Crystal  Space group  System  Functional  Work function φ [eV]
BaHg2(1 1 0) surface  Imma  8.6 Å film  WC  1.6